Computed values

single silver atom substituted into the rhodium lattice 4.0 Å beneath the (110) face by BEEF-vdW on rescaled rev-vdW-DF2 geometries (remark: the same calculation in rev-vdW-DF2 missed its lab check on pure metals) -> E_sub (Ag replacing Rh, solid Ag and Rh as references) 1.04 eV, impurity segregation energy, E(this site) − E(same site type 5.2 Å deep) -0.05 eV
Al in place of one Ni atom 1.7 Å below the Ni/Si-terminated NiSi(111) surface, axes b < a < c by RPBE on rescaled rev-vdW-DF2 geometries (remark: the same calculation in rev-vdW-DF2 missed its lab check on pure metals; metastable, as a structure with a displaced host atom lies lower) -> Al-for-Ni substitutional energy E_subst (reference states: pure solid Al, pure ferromagnetic solid Ni) 1.46 eV, impurity segregation energy, E(this site) − E(same site type 4.0 Å deep) -0.34 eV
Si-terminated tetragonal MoSi2(112) surface with one Si atom at 4.4 Å depth replaced by P by r²SCAN+rVV10 on rescaled rev-vdW-DF2 geometries (remark: the same calculation in rev-vdW-DF2 missed its lab check on pure metals) -> ΔE_sub (P from PH3(g) − 3/2 H2(g), Si to Si(s)) -0.06 eV
Pt in place of one Ru atom in the top plane of the Ru(10-10) surface by RPBE on rescaled rev-vdW-DF2 geometries (remark: the same calculation in rev-vdW-DF2 missed its lab check on pure metals) -> E_sub (Pt replacing Ru, solid Pt and Ru as references) -0.77 eV, impurity segregation energy, E(this site) − E(same site type 4.6 Å deep) -0.70 eV
substitutional Sn at the Ti site 1.0 Å below the Si-terminated C54-TiSi2(111) surface, unit cell with a < b < c, Sn leaves the site during geometry optimization by r²SCAN+rVV10 on rescaled rev-vdW-DF2 geometries (remark: the same calculation in rev-vdW-DF2 missed its lab check on pure metals; the clean surface is partly reconstructed) -> substitutional defect formation energy with chemical potentials from solid α-Sn and solid Ti 2.19 eV, impurity segregation energy, E(this site) − E(same site type 4.7 Å deep) -2.73 eV
single aluminum atom substituted into the molybdenum lattice 2.1 Å beneath the (110) face by RPBE on rescaled rev-vdW-DF2 geometries (remark: the same calculation in rev-vdW-DF2 missed its lab check on pure metals) -> E_sub (Al replacing Mo, solid Al and Mo as references) -0.43 eV, impurity segregation energy, E(this site) − E(same site type 4.4 Å deep) 0.14 eV
nitrogen replacing one host atom in the outermost plane of the iridium (100) surface, N moves off-site on relaxation by BEEF-vdW on rescaled rev-vdW-DF2 geometries (remark: the same calculation in rev-vdW-DF2 missed its lab check on pure metals; the real surface reconstructs, unlike this one) -> ΔE_sub (N from NH3(g) − 3/2 H2(g), Ir to Ir(s)) 1.24 eV, impurity segregation energy, E(this site) − E(same site type 3.8 Å deep) -3.50 eV